compound, space group, system, functional, remark, result
gas-phase protolysis Rh(C2H4)2(acac) + HBr → Rh(C2H4)2Br + Hacac, -, "Hacac: acetylacetone (enol), acac: acetylacetonate", ωB97X-D3(BJ), -, entropy of reaction at 298 K and 1 bar 55.4 J/(mol K); ZPE correction to ΔH_rxn 9.9 kJ/mol
gaseous Pt(OAc), -, name: (acetato)platinum, binary-encounter-Bethe (BEB) theory on G0W0 levels//ωB97X-D3(BJ), not checked against measurements, total EI cross section (70 eV) 16.1 Å²; total EI cross section (100 eV) 15.9 Å²; total EI cross section (200 eV) 13.0 Å²; total EI cross section (500 eV) 7.87 Å²; total EI cross section (1000 eV) 4.83 Å²
initial complex formed between W(NH2)3F3 and NH3 in the gas phase before protolytic cleavage to W(NH2)4F2 and HF, -, multiplicity = 1, r²SCAN-D4//ωB97X-D3(BJ), not checked against measurements, enthalpy change from the free reactants at 298 K -26.6 kJ/mol
Dy2O3, Ia-3, "Re on Dy's site, on the 8a site with 6 O neighbours at a mean 2.28 Å", HSE06, -, "zero-phonon line for electron capture in charge state +2 3.11 eV; relaxation energy E_rel (electron capture, initial charge +2) 0.98 eV; mean energy of the phonons coupled to electron capture by a center of charge +2 78 meV; lower bound on the Huang–Rhys factor S for electron capture in charge state +2 12.7; classical barrier for electron capture by multiphonon emission at a center of charge +2 1.15 eV; emission peak energy for radiative electron capture in charge state +2 2.12 eV"
a-SiO2 (4.1 OH/nm²), -, "reaction O-H* + SiMe4 → O-SiMe3* + CH4 (first ligand exchange), periodic cell with a 1.45 nm² cross section", HSE06-D3(BJ)//r²SCAN+rVV10, one patch of a glass that a learned potential made; the reference surface relaxed to a lower form, calculated thin-slab E_g including surface states prior to reaction 7.28 eV; highest occupied level of the slab relative to the vacuum level before the reaction -8.87 eV; lowest unoccupied energy level of the starting slab with respect to vacuum -1.59 eV; calculated post-reaction bandgap of the thin slab with surface states included and any volatile product desorbed 6.89 eV; position of the slab's highest filled level on the vacuum scale following the reaction and release of any volatile product -8.25 eV; vacuum-referenced LUMO level of the slab after the step and desorption of any gaseous product -1.36 eV
"Nb(CH3)3Cl2* dissociation to Nb(CH2)(CH3)2Cl2* + H* over Si-precovered, Si-terminated NbSi2(10-12) (13.7 adatoms/nm²)", -, simulation cell of 1.53 nm² in the surface plane, harmonic transition-state theory on RPBE//rev-vdW-DF2, "the layer has a lower arrangement that the search missed; may be too fast, as any rise to the separated fragments isn't counted", log10 of the reactive uptake coefficient per gas-surface collision at T = 300 °C -16.2
reaction Hf(NH2)Cp2* → Hf(NH2)(Cp)* + (Cp)* on Hf/N-terminated HfN(100), -, -, rev-vdW-DF2, this method puts whole depositions too far uphill, "reaction energy E_rxn, non-interacting separate adsorbates -0.45 eV"
reaction AlH3(N(CH3)3)* → AlH2(N(CH3)3)* + H* on Al/Ir-terminated IrAl(110) precovered with 2.9 CH2CHCH2 per nm², -, simulation cell of 1.02 nm² in the surface plane, harmonic transition-state theory on rev-vdW-DF2, "this method missed its lab check on clean surfaces' barriers; a bond is so stretched that an adsorbate may be little more than its pieces; only an estimate, as no saddle converged; may be too fast, as any rise to the separated fragments isn't counted", "200 °C forward rate constant, log10(k/s⁻¹) 8.5; 300 °C forward rate constant, log10(k/s⁻¹) 9.3; 400 °C forward rate constant, log10(k/s⁻¹) 9.8"
metathesis reaction RhF6 + TiCl4 → RhClF5 + TiCl3F in the gas phase, -, -, ωB97M-V//ωB97X-D3(BJ), -, Eckart transmission coefficient for the highest-energy transition state at 100 °C 1; Eckart transmission coefficient for the highest-energy transition state at 200 °C 1; Eckart transmission coefficient for the highest-energy transition state at 300 °C 1; Eckart transmission coefficient for the highest-energy transition state at 400 °C 1
a CuInP2S6-type monolayer of CuLaP2S6, -, uniform polarization reversal at fixed lattice, r²SCAN+rVV10, not checked against measurements, ferroelectric reversal barrier 229.06 meV per 10-atom cell
monoclinic HfO2, P21/c, "interstitial Rh, in its lowest form at each charge", r2SCAN, the supercell may bias an open shell's anisotropy; not checked against measurements, "rate of change of the formation energy with equibiaxial tensile strain in (001), charge +2, Fermi level at the top of the valence band -130 meV/%; strain sensitivity of the charged-state formation energy at the VBM, q = +2, uniaxial tensile stress along [100], signed per unit tensile strain -23 meV/%"
a free-standing (110) film of 8 cation layers cut from monoclinic (P21/c) Hf0.5Zr0.5O2, -, "Hf and Zr in alternate planes, with 1 NH3 taken up on each face per 38 Å² cell", one-shot HSE06 on r²SCAN+rVV10 orbitals and geometries, not checked against measurements; sensitive to the arrangement of H, "IE shift vs. bare film (from bulk E_v, avg. of both faces) -1.27 eV"